amorphous oxide with a metal composition of In:Ga:Zn = 5:1:3, In atom (bonded to 5 O; to 6 O without the defect; 2.99 Å from the defect) at interstitial H (charge -1; as H on metal; nearest metals Zn at 1.6 Å, Zn at 1.7 Å, Zn at 2.9 Å, In at 2.9 Å and Ga at 3.0 Å) by LAK on r2SCAN geometries (remark: such values missed their lab check, which had only other elements; a learned potential made the glass; usually not the lowest form at this charge) → ¹¹⁵In NQCC (C_Q) 243 MHz
a-InGaZnO4 at a low density of 5.53 g/cm³, In atom (bonded to 5 O at 2.09 to 2.17 Å), defect-free quenched configuration #3 by DFT-r2SCAN (remark: such values missed their lab check, which had only other elements; a learned potential made the glass) → ¹¹⁵In NQCC (C_Q) -166 MHz, η_Q 0.64
amorphous oxide with a metal composition of In:Ga:Zn = 10:1:1, In atom (bonded to 5 O; to 6 O without the defect; 2.33 Å from the defect) at an O vacancy holding one H (charge +1; as H on metal; the missing O was bonded to 3 In; nearest metals In at 2.0 Å, In at 2.3 Å, In at 2.4 Å, In at 3.1 Å and In at 3.6 Å) by HSE06 on r2SCAN geometries (remark: such values missed their lab check, which had only other elements; a learned potential made the glass) → ¹¹⁵In NQCC (C_Q) 365 MHz
In-Ga-O in the amorphous phase (In:Ga at. ratio 1:1), In atom (bonded to 6 O at 2.06 to 2.30 Å), defect-free quenched configuration #2 by HSE06 on r2SCAN geometries (remark: such values missed their lab check, which had only other elements; a learned potential made the glass) → ¹¹⁵In NQCC (C_Q) -215 MHz
In2O3 in the amorphous state, In atom (bonded to 5 O and 1 H; to 5 O without the defect; 2.25 Å from the defect) at an O vacancy holding one H (charge +1; as H on metal; the missing O was bonded to 4 In; nearest metals In at 1.8 Å, In at 2.6 Å, In at 2.6 Å, In at 3.6 Å and In at 3.6 Å) by HSE06 on r2SCAN geometries (remark: such values missed their lab check, which had only other elements; a learned potential made the glass; includes a lasting rearrangement of the glass) → ¹¹⁵In NQCC (C_Q) -346 MHz
In-Ga-O in the amorphous phase (In:Ga at. ratio 2:1), In atom (bonded to 6 O; 3.26 Å from the defect) at interstitial H (charge -1; as a hydroxyl; nearest metals In at 2.5 Å, Ga at 2.5 Å, In at 2.6 Å, In at 2.6 Å and In at 2.9 Å) by DFT-r2SCAN (remark: such values missed their lab check, which had only other elements; a learned potential made the glass; it may ionize in a larger cell; metals trap two of the electrons, and in HSE06 such forms are almost never as stable as charge +1; includes a lasting rearrangement of the glass) → ¹¹⁵In NQCC (C_Q) 253 MHz, η_Q 0.38
amorphous oxide with a metal composition of In:Ga:Zn = 4:2:3, In atom (bonded to 5 O at 2.05 to 2.25 Å), defect-free quenched configuration #1 by HSE06 on r2SCAN geometries (remark: such values missed their lab check, which had only other elements; a learned potential made the glass) → ¹¹⁵In NQCC (C_Q) -230 MHz
amorphous In-Zn oxide (In:Zn = 2:1), In atom (bonded to 6 O; to 5 O without the defect; 3.90 Å from the defect) at an O vacancy (charge +2; the missing O was bonded to 4 In; nearest metals In at 2.0 Å, In at 2.1 Å, In at 2.3 Å, In at 2.6 Å and In at 3.4 Å) by HSE06 on r2SCAN geometries (remark: such values missed their lab check, which had only other elements; a learned potential made the glass) → ¹¹⁵In NQCC (C_Q) 353 MHz